crystal, system, method, remark, result
InGaZnO4 (amorphous), "O atom (bonded to 3 In and 1 Ga; 3.47 Å from the defect) at an O vacancy holding two H (charge +2; as one H on metal and a hydroxyl; the missing O was bonded to 1 In, 1 Ga and 1 Zn; nearest metals Zn at 1.9 Å, Ga at 2.0 Å, In at 2.5 Å, Ga at 2.7 Å and Ga at 3.1 Å)", DFT-r2SCAN, "such values missed their lab check; a learned potential made the glass; the sign means little, as η is near 1", quadrupole coupling C_Q of ¹⁷O -2.26 MHz; field-gradient asymmetry η 0.94
CF3COOH on the 0.25 ML hcp-O (2×2) precovered Ru(0001) surface, "adsorbed as the whole molecule, 0.99 per square nanometre", r²SCAN+rVV10, -, net Bader charge on the adsorbate -0.01 e; work function change on adsorption -0.03 eV
gas-phase dissociation ZrCp2Me2 → ZrCpMe2 + Cp, -, ωB97M-V//ωB97X-D3(BJ), not checked against measurements, bond dissociation energy at 0 K 4.35 eV
gaseous GeOF2, name: difluorooxogermanium, ωB97X-D3(BJ), -, zero-point energy 0.203 eV
gaseous Te(SiMe3)⁺, "triplet, cation of: (trimethylsilyl)tellurium", ωB97M-V//ωB97X-D3(BJ), "the singlet is spin-contaminated, so the true gap is probably about twice this", electronic energy of the singlet relative to the triplet 0.32 eV
the gas-phase dissociative electron attachment e⁻ + ZnMe(nBu) → Zn(nBu)⁻ + CH3, -, B2GP-PLYP-D3(BJ)//ωB97X-D3(BJ), not checked against measurements, thermochemical threshold energy at 0 K 2.29 eV
clean (110) surface of RuAl, "surface Ru atom (bonded to 6 Al and 4 Ru, and to Cl of the adsorbate; level with the adsorbate-free surface's top heavy atom; one of 3 alike) beside reacted WCl5 (split into Cl3W (on Al and Ru) and 2 × Cl (on Al and Ru)), surface coverage 1.00 nm⁻²", PBEsol ΔSCF on r²SCAN+rVV10 geometries, "its lab check passed, but had no case like this; other products may be lower", core-level Ru 3d5/2 binding-energy shift (relative to the substrate's own line) -0.02 eV
Sc-doped polar orthorhombic Hf0.5Zr0.5O2 (Pca2₁) with Sc on 6.25% of cation sites and charge-compensating vacancies on 1.56% of O sites, "(111) film, +1% biaxial strain, Hf15Zr15Sc2O63 SQS cell, homogeneous polarization switching with polar and spacer layers interchanged", r²SCAN+rVV10, -, volume per cation site (at the transition state) 33.67 Å³; theoretical band gap (at the transition state) 4.28 eV